DFT results

DFT (LDA) gives CaThBr6 (Pmma) a hole mass (harmonic mean over directions) of 0.917 m_e. DFT-r2SCAN predicts that La at the Ca position (La(Ca)) (next to 6 As and 6 Cu) in Ca₃Cu₂Ni₂As₄ (P-3m1) (1 in 9) has a density of states within about 0.4 eV of the Fermi level of 0.362 states/eV per atom. DFT-HSE06 predicts that a neutral Ag-site vacancy (V(Ag)) in PtPd₂Ag₃ (P-3m1) (36-atom cell) has a density of states within about 0.4 eV of the Fermi level of 0.484 states/eV per atom. HSEsol gives a neutral C interstitial in V5P3 (P63/mcm) (32-atom cell) a density of states within about 0.4 eV of the Fermi level of 0.581 states/eV per atom. PET-MAD-S 1.6+D3(BJ) (machine-learned potential) gives BaV₂F₁₂ (P1) a lowest optical phonon at the zone centre (negative if imaginary) of 45.67 cm⁻¹. DFT-r2SCAN gives the (11-20) surface of Ti₂SnN (R3m) (9.2 Å film) a density of states within about 0.2 eV of the Fermi level of 0.565 states/eV per atom. r2SCAN+SOC gives the (101) surface of Hf₅MoRu₄ (P4/mmm) (6.3 Å film) a theoretical band gap of 0.00 eV. DFT-HSE06 gives Ga at the Zn position (Ga(Zn)) in Ag₃ZnIn₃ (P6₃/mmc) (1 in 4) a density of states within about 0.4 eV of the Fermi level of 0.290 states/eV per atom.